At the r2SCAN+rVV10 level, cubic C(110) on top of wurtzite-derived Zn2PN3(100) shows a shortest distance across of 1.45 Å. According to r2SCAN+rVV10, monoclinic MoO2(010) on top of TiO2(101) [P42/mnm], coincidence cell 2 has a shortest distance across of 1.84 Å and an interface dipole of 1.18 eV.